Simulation summary

When ZrAsBr in P3m1 is calculated with PW91, the me* is 0.82 m₀.

We ran rev-vdW-DF2 on Ge8S4TeSe3 in Cm and found that its me* is 0.24 m₀.

When portlandite CaH2O2 is calculated with PBE+D3(BJ), the me* is 0.49 m₀.

We ran LDA on a freestanding sheet of SnGeSe2 in Pmc21 (3 layers) and found that its me* is 0.37 m₀.

We ran LDA on BiAsF10 in P4/m and found that its me* is 1.13 m₀.

When a sheet of tetradymite-type Bi2Te2Se in R-3m (3 layers) is calculated with r2SCAN, the me* is 0.09 m₀.

We ran PBE+D3(BJ) on a freestanding sheet of PbGeAs2 in Cm (1 layer) and found that its me* is 0.19 m₀.

When Cs3K9In2As6 in Pm is calculated with r²SCAN+D3(BJ)-ATM, the me* is 0.19 m₀.

We ran mBJ on Ge2As2O in Cmc21 and found that its me* is 0.33 m₀.

We ran r2SCAN on ScInN2 in P3m1 and found that its me* is 0.22 m₀.

When MgCd3SSe3 in R3m is calculated with PBEsol, the me* is 0.10 m₀.

We ran PBEsol on GaScAl2O6 in R3 and found that its me* is 0.46 m₀.

When Y2InGa9N12 in P1 is calculated with r2SCAN, the me* is 0.17 m₀.

We ran r2SCAN on CsKSe3 in Cm and found that its me* is 0.45 m₀.

We ran r2SCAN on NaBiSO in I41md and found that its me* is 0.37 m₀.

When InGaSSe in P63mc is calculated with LDA, the me* is 0.11 m₀.

We ran LDA on ZnCdHg2I8 in I-42m and found that its me* is 0.18 m₀.

We ran r2SCAN on a freestanding sheet of Hf2ZrS4Te2 in C2/m (2 layers) and found that its me* is 0.46 m₀.

When a freestanding sheet of lead monoselenide (PbSe) is calculated with PBE, the me* is 0.13 m₀.

We ran PBEsol on TaSbNbAsO10 in Amm2 and found that its me* is 1.06 m₀.

When Ga2TeSSe in Cc is calculated with PBE, the me* is 0.15 m₀.

When a freestanding sheet of MgPb3I8 in P2/m (1 layer) is calculated with PBE+D3(BJ), the me* is 0.29 m₀.

We ran PBE on GaAl4As5 in I-4 (remark: doubtful) and found that its me* is 0.32 m₀.

When Cs6CuAgO2 in P-6m2 is calculated with r2SCAN, the me* is 0.67 m₀.